* hydroxylated α-cristobalite SiO₂(101) (single silanols, 4.9 OH/nm²), C atom (in C10H10O3Y; bonded to H, O and 2 C; one of 2 alike) of the adsorbed product of the step O-Y(C5H5)2* + O3 → O-Y(C5H5)(C5H5O3)* (earlier: YCp3 binds at O-H and loses Cp as CpH), surface concentration Γ = 0.61 nm⁻²: HSE06 ΔSCF on r2SCAN+rVV10 geometries (remark: not checked against measurements; the product may have lower forms) core-level C 1s binding-energy shift (relative to C bonded to H, 2 C and Y in gaseous YCp3) 2.14 eV
* (0001) surface of AlN with 3/4 of the first-layer aluminum atoms bonded to OH and 1/4 to H₂O, etch step *Al + *OH + HBr(g) → *Al-Br + H2O(g) (HBr turning OH into H2O), cell area 1.00 nm²: rev-vdW-DF2//r2SCAN+rVV10 (remark: not checked against measurements; includes a rearrangement after desorption; other bonds change too; the polar slab has an unscreened field; the surface is metastable, as it has a lower form) E_des of the gaseous product 0.23 eV